Relaxed structures from a DFT study of Si on P's site at the P core of the perfect 60° dislocation in InP (F-43m)

They can include metastable forms and reference structures, such as a clean host or a free molecule. Learned potentials proposed many of the starting structures, and made any amorphous part.

The defect in the dipole's cell (In288P287Si, net moment 1 μB), relaxed in r2SCAN:
576
Lattice="19.6787 -20.5315 -0.9592 23.5939 20.5315 0.4259 0 0 16.707" pbc="T T T"
P 23.932 -3.844 -0.056
In 19.057 -2.971 -0.061
In 26.343 -2.988 -0.051
P 16.715 -3.88 0.044
P 21.713 -7.255 0.127
P 29.09 -7.184 0.141
In 24.118 -6.405 0.095
P 31.575 -3.564 0.096
P 21.515 -17.531 0.208
In 23.981 -16.661 0.202
P 24.145 -14.09 0.223
In 26.597 -13.259 0.231
P 26.643 -10.665 0.194
In 21.782 -9.817 0.201
In 29.078 -9.8 0.221
In 16.91 -6.423 0.209
In 31.517 -6.221 0.195
In 16.808 -16.683 0.269
P 16.954 -14.129 0.337
In 19.35 -13.242 0.262
P 19.382 -10.684 0.261
In 14.628 -9.861 0.397
P 14.556 -7.331 0.407
In 12.034 -3.24 0.436
In 34.202 -2.891 0.41
P 12.247 -10.721 0.534
In 9.815 -6.657 0.643
P 42.142 -0.465 0.583
In 37.473 0.435 0.616
P 35 -0.415 0.696
P 7.396 -7.348 0.763
P 9.75 -4.167 0.807
P 38.002 2.954 0.77
In 5.352 -2.934 0.929
In 33.45 4.063 0.942
In 35.861 7.295 0.889
P 33.443 6.568 1.002
P 6.065 -0.464 1.119
In 1.322 0.47 1.103
P 31.092 3.181 1.069
In 31.011 10.669 1.105
In 8.579 0.421 1.176
Si 9.233 2.907 1.185
In 28.658 7.346 1.176
P 28.613 9.868 1.207
In 11.764 3.614 1.318
P 11.791 6.274 1.266
P 26.309 6.42 1.305
In 14.187 7.229 1.329
P 14.214 9.844 1.261
P 21.486 9.815 1.343
In 16.648 10.682 1.328
In 23.883 10.693 1.308
P 23.949 13.249 1.345
P 16.728 13.265 1.329
In 26.342 14.151 1.297
In 26.447 3.877 1.359
P 19.118 6.394 1.386
In 21.52 7.254 1.372
In 19.174 14.097 1.368
P 19.402 16.659 1.435
P 26.541 16.699 1.391
In 21.861 17.549 1.437
P 14.9 -0.537 1.503
P 16.864 2.966 1.456
P 24.107 2.96 1.472
In 19.271 3.83 1.479
In 17.262 0.416 1.633
P 22.159 -0.461 1.728
P 29.318 -0.419 1.718
In 24.524 0.428 1.715
P 20.281 -3.848 2.047
In 22.663 -2.987 2.007
In 31.422 0.856 2.024
P 27.678 -3.8 2.074
In 15.495 -3.008 2.102
In 30.119 -2.893 2.122
P 25.373 -7.239 2.195
In 20.49 -6.4 2.208
In 27.796 -6.379 2.212
P 17.935 -17.571 2.348
In 20.355 -16.659 2.301
P 20.527 -14.1 2.344
In 22.948 -13.234 2.31
P 22.994 -10.665 2.291
P 30.277 -10.715 2.323
In 25.416 -9.815 2.275
P 18.111 -7.275 2.297
P 32.73 -7.155 2.308
In 15.81 -13.241 2.435
In 18.193 -9.824 2.353
P 15.812 -10.702 2.474
In 13.365 -6.501 2.509
In 35.202 -6.385 2.455
P 13.222 -3.974 2.522
P 35.391 -3.807 2.507
In 11.052 -9.923 2.64
In 37.909 -2.992 2.568
P 11.017 -7.415 2.713
P 38.566 -0.486 2.698
In 41.02 0.431 2.677
In 34.048 0.681 2.826
In 6.282 -6.449 2.873
In 8.764 -3.192 2.944
In 36.951 3.917 2.871
P 6.364 -3.916 2.999
P 34.557 3.162 3.008
P 37.016 6.443 2.963
In 32.26 7.37 3.107
P 2.463 -0.427 3.181
In 4.94 0.475 3.207
In 29.917 4.046 3.17
P 32.219 9.881 3.178
P 9.547 -0.768 3.264
P 5.467 3.002 3.26
In 8.002 3.796 3.254
P 8.096 6.398 3.301
P 29.869 6.553 3.25
In 10.56 7.191 3.331
In 27.443 10.723 3.309
In 13.002 10.751 3.334
P 13.169 2.864 3.415
P 15.458 6.382 3.43
In 25.113 7.281 3.397
P 17.865 9.818 3.421
P 25.066 9.83 3.389
In 20.284 10.671 3.433
P 27.477 13.26 3.372
In 22.78 14.116 3.442
In 13.585 0.298 3.501
P 27.646 3.011 3.453
In 15.569 3.797 3.522
In 22.898 3.843 3.549
P 22.736 6.397 3.463
In 17.877 7.242 3.466
P 20.364 13.236 3.453
P 23.01 16.672 3.517
In 25.432 17.595 3.491
P 20.519 2.97 3.587
P 18.534 -0.453 3.766
P 25.757 -0.469 3.838
In 20.91 0.428 3.779
In 28.075 0.5 3.768
P 23.931 -3.843 4.12
In 19.047 -2.97 4.112
In 26.343 -2.987 4.126
P 16.703 -3.875 4.214
P 21.712 -7.253 4.303
P 29.09 -7.184 4.319
In 24.117 -6.404 4.271
P 31.574 -3.564 4.273
P 21.503 -17.531 4.39
In 16.808 -16.683 4.445
In 23.961 -16.657 4.377
P 24.137 -14.087 4.403
In 19.349 -13.241 4.437
In 26.583 -13.242 4.41
P 19.381 -10.683 4.437
P 26.639 -10.654 4.377
In 21.781 -9.815 4.376
In 29.077 -9.799 4.397
In 16.908 -6.416 4.383
In 31.516 -6.222 4.373
P 11.438 -0.66 4.404
P 16.954 -14.129 4.512
In 14.627 -9.856 4.572
P 14.555 -7.325 4.584
In 12.062 -3.103 4.641
In 34.201 -2.891 4.587
P 12.248 -10.719 4.712
In 9.827 -6.635 4.823
P 42.146 -0.466 4.757
In 37.472 0.434 4.792
P 7.409 -7.338 4.942
P 34.999 -0.415 4.873
P 38.002 2.954 4.946
P 9.808 -4.15 4.991
In 5.354 -2.927 5.106
In 33.45 4.064 5.118
In 35.861 7.297 5.066
P 31.092 3.182 5.246
P 33.443 6.569 5.179
P 6.056 -0.448 5.303
In 8.594 0.399 5.31
In 1.33 0.466 5.273
In 31.016 10.678 5.283
P 9.209 2.912 5.385
P 11.772 6.26 5.436
In 28.661 7.351 5.353
P 14.207 9.83 5.437
P 28.618 9.874 5.384
In 11.788 3.611 5.465
In 26.448 3.879 5.536
P 26.312 6.423 5.482
In 14.184 7.212 5.5
In 21.521 7.255 5.549
P 21.487 9.816 5.52
In 16.643 10.675 5.504
In 23.884 10.695 5.485
P 16.725 13.259 5.506
P 23.951 13.251 5.522
In 19.172 14.094 5.544
In 26.344 14.154 5.473
P 16.871 2.963 5.637
P 24.108 2.961 5.649
P 19.119 6.395 5.563
P 19.402 16.657 5.612
P 26.543 16.702 5.568
In 21.861 17.548 5.613
P 14.931 -0.547 5.68
In 19.273 3.832 5.659
In 17.273 0.416 5.821
P 22.157 -0.459 5.903
P 29.318 -0.418 5.894
In 24.522 0.429 5.891
P 20.277 -3.846 6.22
In 22.66 -2.984 6.181
In 31.422 0.857 6.201
P 27.677 -3.8 6.251
In 15.504 -3.005 6.293
In 30.118 -2.893 6.299
P 25.371 -7.234 6.373
In 20.488 -6.398 6.383
In 27.796 -6.378 6.39
P 17.929 -17.572 6.526
In 20.346 -16.657 6.481
P 20.522 -14.098 6.522
In 22.94 -13.229 6.487
P 22.99 -10.661 6.468
P 30.275 -10.722 6.499
In 18.192 -9.821 6.528
In 25.41 -9.808 6.455
P 18.109 -7.273 6.471
P 32.728 -7.16 6.484
In 15.809 -13.24 6.61
P 15.812 -10.702 6.648
In 35.2 -6.389 6.631
In 13.365 -6.491 6.687
P 13.23 -3.971 6.7
P 35.389 -3.809 6.682
In 37.907 -2.993 6.744
In 11.053 -9.919 6.818
In 41.018 0.43 6.85
P 11.019 -7.412 6.892
P 38.565 -0.488 6.873
In 6.285 -6.44 7.048
In 34.048 0.68 7.002
In 36.95 3.916 7.046
In 8.774 -3.171 7.096
P 37.016 6.442 7.138
P 6.374 -3.906 7.173
P 34.557 3.161 7.184
In 29.918 4.047 7.347
In 32.261 7.371 7.283
P 9.537 -0.731 7.443
P 2.455 -0.427 7.362
In 4.929 0.467 7.386
P 5.473 2.998 7.423
P 29.87 6.555 7.427
P 32.221 9.883 7.355
In 7.988 3.795 7.457
P 8.101 6.384 7.461
In 10.565 7.186 7.511
In 13.001 10.745 7.51
In 27.446 10.727 7.485
P 27.481 13.264 7.548
In 13.557 0.271 7.64
P 13.14 2.848 7.58
P 27.647 3.012 7.629
P 15.451 6.374 7.606
P 22.737 6.398 7.64
In 17.873 7.237 7.641
In 25.115 7.283 7.574
P 17.861 9.813 7.598
P 25.069 9.832 7.566
In 20.281 10.668 7.609
P 20.363 13.233 7.63
In 22.779 14.115 7.618
In 15.555 3.788 7.687
In 22.9 3.844 7.727
P 23.009 16.671 7.694
In 25.43 17.593 7.668
P 20.522 2.971 7.765
P 18.545 -0.455 7.95
In 28.075 0.501 7.944
P 25.757 -0.468 8.014
In 20.917 0.429 7.96
P 23.928 -3.839 8.296
In 19.055 -2.972 8.292
In 26.342 -2.986 8.302
In 24.114 -6.398 8.448
P 16.714 -3.879 8.398
P 31.574 -3.567 8.449
P 26.64 -10.664 8.547
P 21.71 -7.25 8.479
P 29.089 -7.187 8.495
In 31.516 -6.224 8.549
P 21.509 -17.53 8.56
In 16.803 -16.683 8.622
In 23.968 -16.653 8.55
P 24.135 -14.085 8.575
In 26.583 -13.253 8.582
In 19.345 -13.238 8.615
P 19.378 -10.68 8.614
In 21.777 -9.812 8.554
In 29.076 -9.803 8.574
In 16.911 -6.419 8.562
P 11.419 -0.639 8.601
P 16.951 -14.13 8.689
In 14.629 -9.858 8.748
P 14.559 -7.329 8.757
In 12.062 -3.089 8.804
In 34.201 -2.893 8.764
P 12.25 -10.722 8.887
P 42.138 -0.467 8.933
In 9.825 -6.62 8.994
P 34.999 -0.416 9.049
In 37.473 0.433 8.969
P 7.41 -7.334 9.117
P 37.998 2.953 9.123
P 9.803 -4.131 9.155
In 35.862 7.295 9.242
In 5.355 -2.93 9.278
In 33.45 4.063 9.295
In 1.317 0.469 9.448
P 31.092 3.181 9.422
P 33.444 6.568 9.355
P 6.044 -0.446 9.487
In 8.579 0.386 9.506
P 9.213 2.898 9.548
In 28.662 7.352 9.529
In 31.018 10.682 9.459
In 11.791 3.61 9.642
P 11.771 6.256 9.617
P 14.206 9.827 9.614
P 28.62 9.876 9.56
In 26.344 14.153 9.648
In 26.45 3.88 9.712
P 19.115 6.392 9.739
P 26.313 6.424 9.658
In 14.185 7.21 9.678
In 21.519 7.253 9.725
P 21.486 9.814 9.696
In 16.642 10.673 9.681
In 23.883 10.694 9.661
P 16.723 13.257 9.682
P 23.95 13.25 9.698
In 19.17 14.093 9.72
P 26.543 16.702 9.744
P 14.923 -0.553 9.849
P 16.858 2.959 9.806
P 24.111 2.961 9.825
In 19.265 3.828 9.832
P 19.398 16.655 9.788
In 21.856 17.547 9.788
In 17.264 0.41 9.993
P 22.161 -0.459 10.084
P 29.318 -0.419 10.07
In 24.525 0.429 10.07
P 20.281 -3.846 10.402
P 27.677 -3.8 10.426
In 22.663 -2.985 10.362
In 31.422 0.856 10.377
P 25.371 -7.233 10.545
In 15.505 -3.005 10.468
In 30.118 -2.893 10.475
P 22.99 -10.661 10.642
In 25.41 -9.807 10.624
In 20.489 -6.398 10.563
In 27.796 -6.378 10.566
P 17.93 -17.572 10.7
In 20.347 -16.658 10.653
P 20.522 -14.099 10.696
In 22.94 -13.228 10.665
P 30.275 -10.723 10.677
In 18.192 -9.821 10.709
P 18.11 -7.272 10.652
P 32.728 -7.161 10.661
In 15.81 -13.243 10.788
P 15.813 -10.705 10.824
In 35.2 -6.389 10.808
In 13.366 -6.497 10.855
P 13.23 -3.978 10.861
P 35.389 -3.81 10.859
In 37.908 -2.994 10.921
In 11.053 -9.922 10.989
In 41.018 0.43 11.029
P 11.019 -7.415 11.058
P 38.565 -0.488 11.05
In 6.284 -6.444 11.223
In 34.048 0.68 11.179
In 36.95 3.916 11.225
P 6.371 -3.909 11.348
In 8.771 -3.18 11.27
P 37.016 6.442 11.316
P 34.557 3.161 11.361
P 2.437 -0.426 11.536
In 29.918 4.046 11.524
In 32.261 7.37 11.459
P 32.22 9.881 11.53
P 9.538 -0.742 11.645
In 4.9 0.475 11.557
P 5.468 3.001 11.598
In 7.982 3.802 11.618
P 8.099 6.388 11.635
P 29.87 6.554 11.603
In 10.565 7.185 11.694
In 25.114 7.282 11.75
P 25.068 9.831 11.742
In 13.001 10.745 11.688
In 27.445 10.726 11.661
P 27.48 13.263 11.724
In 13.572 0.279 11.817
P 13.139 2.848 11.759
P 27.647 3.011 11.806
P 15.451 6.374 11.784
P 22.736 6.397 11.815
In 17.873 7.236 11.818
P 17.86 9.812 11.775
In 20.28 10.667 11.785
P 20.361 13.232 11.806
In 22.777 14.114 11.794
In 25.423 17.592 11.84
P 20.521 2.969 11.936
In 15.556 3.789 11.863
In 22.899 3.843 11.9
P 23.003 16.67 11.869
P 18.541 -0.455 12.124
In 20.915 0.428 12.137
In 28.076 0.5 12.121
P 25.759 -0.469 12.192
P 23.932 -3.843 12.474
In 19.052 -2.972 12.47
In 26.344 -2.988 12.48
In 24.118 -6.404 12.626
P 16.707 -3.874 12.58
P 31.574 -3.564 12.625
P 21.503 -17.53 12.734
In 23.961 -16.654 12.731
P 24.136 -14.084 12.749
P 26.638 -10.65 12.717
In 21.781 -9.815 12.732
P 21.712 -7.254 12.657
P 29.09 -7.184 12.671
In 16.909 -6.416 12.741
In 31.516 -6.222 12.725
In 16.808 -16.684 12.8
In 19.349 -13.241 12.793
In 26.58 -13.236 12.756
P 19.381 -10.684 12.792
In 29.077 -9.8 12.752
P 11.435 -0.665 12.756
P 16.954 -14.13 12.867
In 14.629 -9.865 12.923
P 14.56 -7.336 12.926
In 34.201 -2.891 12.94
In 12.068 -3.116 12.967
P 12.247 -10.72 13.063
P 42.139 -0.466 13.113
In 37.473 0.434 13.146
In 9.827 -6.644 13.165
P 34.999 -0.415 13.226
P 7.408 -7.341 13.292
P 9.808 -4.156 13.316
P 38.002 2.954 13.3
In 5.343 -2.931 13.447
In 35.861 7.296 13.419
In 33.45 4.063 13.472
P 33.443 6.568 13.532
In 1.319 0.469 13.634
P 31.092 3.181 13.6
In 31.015 10.675 13.634
P 6.009 -0.442 13.655
In 8.513 0.414 13.657
P 9.193 2.907 13.704
In 28.66 7.349 13.705
P 28.617 9.872 13.736
In 11.776 3.604 13.817
P 11.769 6.254 13.798
P 26.311 6.422 13.834
P 14.206 9.828 13.792
In 23.883 10.693 13.836
In 26.34 14.152 13.823
In 26.448 3.878 13.889
P 19.118 6.393 13.915
In 14.182 7.21 13.857
In 21.521 7.253 13.901
P 21.486 9.814 13.872
In 16.642 10.673 13.858
P 23.947 13.249 13.874
P 16.724 13.258 13.859
In 19.171 14.093 13.898
P 26.533 16.701 13.918
P 14.912 -0.543 14.043
P 16.869 2.961 13.978
P 24.108 2.96 14.002
In 19.273 3.829 14.005
P 19.4 16.656 13.965
In 21.858 17.547 13.968
P 29.319 -0.419 14.248
In 17.269 0.411 14.169
In 24.524 0.428 14.245
P 22.16 -0.461 14.26
In 22.664 -2.987 14.537
P 20.281 -3.848 14.577
P 27.678 -3.8 14.604
In 31.422 0.856 14.555
P 25.373 -7.238 14.725
In 20.49 -6.4 14.74
In 27.797 -6.379 14.743
In 15.506 -2.996 14.655
In 30.119 -2.893 14.652
In 20.355 -16.659 14.834
In 22.948 -13.233 14.844
P 22.994 -10.665 14.821
In 25.415 -9.815 14.807
P 18.111 -7.275 14.827
P 32.73 -7.155 14.837
P 17.935 -17.571 14.879
P 20.527 -14.1 14.875
P 30.278 -10.717 14.852
In 18.193 -9.824 14.884
In 15.81 -13.242 14.966
P 15.812 -10.703 15.003
In 13.369 -6.524 15.028
In 35.201 -6.386 14.985
P 13.237 -4.002 15.026
P 35.39 -3.807 15.036
In 37.908 -2.992 15.098
In 11.05 -9.926 15.169
P 11.014 -7.418 15.241
P 38.565 -0.487 15.228
In 41.018 0.431 15.208
In 6.27 -6.464 15.396
In 8.739 -3.259 15.426
In 34.049 0.681 15.356
In 36.951 3.917 15.401
P 6.334 -3.931 15.519
P 34.558 3.162 15.538
P 37.016 6.443 15.493
In 32.259 7.368 15.636
P 2.45 -0.426 15.719
In 29.917 4.045 15.7
P 32.217 9.879 15.707
P 9.429 -0.796 15.759
In 4.919 0.485 15.755
P 5.469 3.007 15.764
In 8.002 3.808 15.825
P 8.095 6.407 15.792
P 29.868 6.553 15.78
In 27.439 10.717 15.837
In 10.561 7.188 15.878
In 25.112 7.278 15.927
P 25.063 9.827 15.919
In 13.002 10.75 15.865
P 27.467 13.253 15.9
In 13.666 0.407 16.035
P 13.162 2.914 15.95
P 27.645 3.01 15.983
In 15.588 3.813 16.036
P 15.459 6.391 15.963
P 22.734 6.396 15.993
In 17.881 7.245 15.995
P 17.865 9.82 15.952
In 20.284 10.671 15.962
P 20.364 13.236 15.983
In 22.78 14.116 15.972
P 23.009 16.672 16.048
In 25.43 17.595 16.022
P 20.519 2.97 16.115
In 22.898 3.842 16.078
P 18.541 -0.455 16.3
In 20.916 0.429 16.313
In 28.075 0.499 16.298
P 25.758 -0.47 16.368
P 11.444 -0.84 16.478
